Simulation summary

Within HSE, the Si self-interstitial in β-trisilicon tetranitride (+3 charge state, S = 1/2, symmetry close to Cs) is found to have a net spin on all the N atoms of 0.42 electrons and a net spin on all the Si atoms of 0.58 electrons.
Within HSE, a Zn-on-Si substitution in Si2N2O (disilicon dinitride oxide) (space group Cmc2_1) (Q = 0, S = 1, ~C1) is found to have a net spin on all the N atoms of 1.84 electrons, a net spin on all the O atoms of 0.11 electrons, a net spin on all the Si atoms of 0.01 electrons and a net spin on all the Zn atoms of 0.04 electrons.